At the hybrid DFT (HSE06) level, Bi2MgTiO6 (space group R3) shows a magnetic moment of 0.00 μ_B/atom.